At the HSE06 ΔSCF on r²SCAN+rVV10 geometries level, a Sc atom (in C10H10O3Sc; bonded to 6 C, and to 2 O of the surface) of the adsorbed product of the step O-Sc(C5H5)2* + O3 → O-Sc(C5H5)(C5H5O3)* (earlier: ScCp3 binds at O-H and loses Cp as CpH) on hydroxylated α-cristobalite SiO2(101) (single silanols, 4.9 OH/nm²) (coverage 0.61 per nm²) (remark: its lab check passed, but had no case like this; its calibration, in a metal, may not carry over; the product may have lower forms; less sure for a transition metal in a compound) shows a Sc 2p3/2 BE (vs. E_vac of the adsorbate-free surface, one-point calibration to experiment) of 405.85 eV.